First-principles data

formula & symmetry & case & functional & remark & result \\
\hline
corundum (Al2O3) & - & complex formed by aluminum-site carbon and aluminum-site zinc, charge +2, spin 1, about C1 symmetry, nucleus: C with 3 O at 1.28 to 1.30 Å, part of the defect, 2.81 Å from the atom with the most spin & DFT-HSE06 & - & isotropic ¹³C hyperfine coupling a -0.05 MHz; axial ¹³C hyperfine coupling b (A∥ = a + 2b) 0.53 MHz; net spin on the atom (in its Voronoi cell) 0.001 electrons \\
4H-SiC & P6_3mc, no. 186 & complex formed by a carbon-on-silicon antisite defect and carbon-site chlorine, 4H polytype, charge +2, spin 1/2, on the hexagonal site of Si and the quasi-cubic site of C, about Cs symmetry, nucleus: C with 1 C at 1.57 Å and 3 Si at 1.91 to 1.95 Å, 1.57 Å from the atom with the most spin, mean of 2 alike & DD-PBE0 on HSE06 geometries & - & isotropic ¹³C hyperfine coupling a -14.6 MHz; axial ¹³C hyperfine coupling b (A∥ = a + 2b) 1.80 MHz; net spin on the atom (in its Voronoi cell) 0.019 electrons \\
C & Fd-3m & Pd on C's site, charge 0, spin 1, about C3v symmetry, nucleus: C with 4 C at 1.52 to 1.55 Å, 3.93 Å from the atom with the most spin, mean of 6 alike & PBEsol on HSE06 geometries & - & isotropic ¹³C hyperfine coupling a 17.8 MHz; axial ¹³C hyperfine coupling b (A∥ = a + 2b) 1.87 MHz; net spin on the atom (in its Voronoi cell) 0.031 electrons \\
BN & F-43m & C on B's site next to Mg on B's site, charge -1, spin 1/2, about C1 symmetry, nucleus: C with 3 N at 1.40 to 1.48 Å, part of the defect and with the most spin & r2SCAN on HSE06 geometries & this charge is never the stable one; in a test radical the isotropic part was over 25% off the all-electron value & isotropic ¹³C hyperfine coupling a 268 MHz; axial ¹³C hyperfine coupling b (A∥ = a + 2b) 74.8 MHz \\